First-principles data

amorphous Al<sub>2</sub>O<sub>3</sub> surface with an OH density of 7.2 nm⁻², reaction [CHO2]* + MoCl5 → Cl* + [CHO2]MoCl4* at a full inhibitor layer of HCOOH (bound by HCOOH + OH* → CHO2* + H2O; 4.5 per nm²), 1.11 nm² supercell / r2SCAN+rVV10 (remark: an unconfirmed saddle; one patch of a glass that a learned potential made; the slab has a lower form) / Bader charge of the reacting Al atom at the transition state 2.58 e / Bader charge of the reacting O atom at the transition state -1.22 e / Bader charge of the reacting Mo atom at the transition state 2.20 e / Bader charge of the reacting Cl atom at the transition state -0.63 e